Compound & Symmetry & System & Theory & Remark & Result \\
\hline
orthorhombic lanthanum indate & #62 & +2.4% biaxial strain in the (001) plane, other dimensions held & r²SCAN & - & hole effective mass m_h* harmonically averaged over directions 1.159 m_e; E_strain 15.83 meV per atom; mean in-plane stress σ_∥ (positive = tensile) 7.438 GPa \\
C6H12N2Te4Sn & #15 & - & r2SCAN+rVV10 & - & hole effective mass m_h* harmonically averaged over directions 0.959 m_e \\
Pb2OPo & #129 & - & mBJ & - & hole effective mass m_h* harmonically averaged over directions 0.236 m_e \\
C9H8BrNTe & #2 & - & LDA & - & hole effective mass m_h* harmonically averaged over directions 2.643 m_e \\
CdZn5S6 & #146 & - & r²SCAN & - & hole effective mass m_h* harmonically averaged over directions 0.479 m_e \\
Na3AsSe3 & #161 & - & r²SCAN & - & hole effective mass m_h* harmonically averaged over directions 1.265 m_e \\
C15H26O3S & #1 & at 1.5 GPa & r2SCAN+D3(BJ) & doubtful & hole effective mass m_h* harmonically averaged over directions 6.347 m_e \\
BeCdGe2As4 & #82 & - & EV93 & - & hole effective mass m_h* harmonically averaged over directions 0.143 m_e \\
C10H4Cl5NO2S & #2 & -3% uniaxial strain along [001] & r2SCAN+D3(BJ) & doubtful & hole effective mass m_h* harmonically averaged over directions 3.525 m_e \\
PbHg2Zn2Se5 & #160 & - & r²SCAN & doubtful: the gap is so narrow that the bands may be inverted & hole effective mass m_h* harmonically averaged over directions 0.145 m_e \\
monoclinic aluminium niobate & - & +1.6% uniaxial strain along [010] & AM05 & doubtful & hole effective mass m_h* harmonically averaged over directions 2.961 m_e \\
CaZrPb2O6 & #99 & - & PBEsol & - & hole effective mass m_h* harmonically averaged over directions 1.111 m_e \\